First-principles data

Cd2 Mg1 S1 Se2 (010) in Cmc21, #36, 10.9 Å thick layer | HISS | theoretical band-gap energy: 3.02 eV